Simulation summary

r²SCAN run on Cd2ZnS2Te in Imm2, (010) surface, 8.4 Å film finished: γ_surf = 0.4 J m⁻²
MACE-MPA-0 (machine-learned potential) run on Zn4Al intermetallic in R-3m, (10-11) surface, 9.6 Å film finished: γ_surf = 0.7 J m⁻²
GGA-PBEsol run on MnAl2 in Fddd, (010) surface, 3.9 Å film finished: γ_surf = 2.2 J m⁻²
BLYP run on Mg3ScNi4 in P4/mmm, (110) surface, 10.9 Å film (remark: doubtful: it includes the strain energy of another functional's geometry) finished: γ_surf = 1.1 J m⁻²